Computed values

Ba₃Fe₂GeO₉ (space group P3̄m1, no. 164) | HSE06 | magnetization M: 0.53 μB/atom